Computed values

The (112̄0) face of HgGa₄P₄Se (space group R3m) (3.9-Å-thick slab) was studied in HSE06 hybrid DFT, where its ionisation energy equals 6.14 eV.

The (112̄0) face of Ga₅P₂Sb₃ (space group R3m) (4.1-Å-thick slab) was studied in GGA-PBEsol, where its ionisation energy equals 5.11 eV.

Within r2SCAN+rVV10, a nanosheet of ZrSn₂S₄Se₂ (space group C2/m) (thickness of 2 layers) is found to have an ionisation energy of 6.62 eV.

Within rVV10, a nanosheet of ZrSn₂S₅Se (space group Cm) (1L nanosheet) is found to have an ionisation energy of 6.25 eV.

The (100) face of tetragonal CsAgCl₂ (7.4-Å-thick slab) was studied in HSE06 hybrid DFT, where its ionisation energy equals 6.18 eV.

A neutral O vacancy (next to 1 Cr and 2 Pd) in a sheet of CrPd₂O₆ (cell size N_atoms = 27) was studied in r2SCAN meta-GGA (remark: doubtful: the run may have ended in a false, metastable or unconverged electronic or spin state), where its ionisation energy equals 7.36 eV.

Within GGA-PBEsol, the (010) face of SrSn₅Te₆ (space group C2/m) (20.2-Å-thick slab) is found to have an ionisation energy of 4.67 eV.

The (100) face of BaMg₂O₃ (space group Immm) (7.1-Å-thick slab) was studied in r2SCAN meta-GGA, where its ionisation energy equals 4.65 eV.

A neutral Te vacancy in a sheet of SnTeS4 (36-atom cell) was studied in r2SCAN meta-GGA, where its ionisation energy equals 6.28 eV.

The (010) surface of MgZn2Se2Te (space group Cm) (8.3 Å film) was studied in DFT-LDA, where its ionisation energy equals 5.91 eV.

The (001) surface of K2UO4 (space group I4/mmm) (13.2 Å film) was studied in r2SCAN+SOC, where its ionisation energy equals 3.61 eV.

The (100) face of CaAl₂Te₄ (space group I422) (16.0-Å-thick slab) was studied in DFT-LDA, where its ionisation energy equals 5.82 eV.

Within GGA-PBEsol, the (001) face of K₂CdSnS₄ (space group I4̄2m) (16.8-Å-thick slab) is found to have an ionisation energy of 5.87 eV.

Within SOGGA, the (010) face of SrAu₂SnSe₄ (space group I222) (19.7-Å-thick slab) is found to have an ionisation energy of 5.29 eV.

The (110) face of Na₂LiRhH₆ (space group Fm3̄m) (7.6-Å-thick slab) was studied in WC, where its ionisation energy equals 5.40 eV.

Within GGA-PBEsol, a nanosheet of mercuric iodide is found to have an ionisation energy of 6.37 eV.